Calculated properties

formula; space group; case; method; mean outward NN displacement Δr around the defect [Å]; largest host-atom relaxation distance [Å]
Cd2BaCSe; P3m1, No. 156; neutral Cd-site vacancy (3-fold site), -1% biaxial strain in the (0001) plane of the ordered structure, 30-atom supercell; PBE; 0.257; 0.259